Within r²SCAN on r²SCAN+rVV10 geometries, a surface Mo atom (bonded to 10 Mo, and to C of the adsorbate; level with the adsorbate-free surface's top heavy atom; one of 2 alike) beside intact adsorbed pyridine on clean Mo(110) surface (θ = 0.89 nm⁻²) is found to have a Bader charge of Mo (ground state) of 0.10 e, a Bader charge of Mo (with the core hole, counting its charge) of -0.35 e and a range of the initial-state Mo 3d5/2 shifts over the like atoms (highest less lowest) of 0.17 eV.